{"formula": "monoclinic HfO2", "sg": "P21/c", "case": "Sc on Hf's site next to interstitial H, net spin 1 μB at charge -1 and 0 μB at charge -2", "xc": "r²SCAN", "remark": "one charge is never the lowest (negative U); the pair isn't bound at some charges; such values missed their lab check", "reorganisation energy λ for q = -1, starting at the q = -2 equilibrium geometry [eV]": 1.57}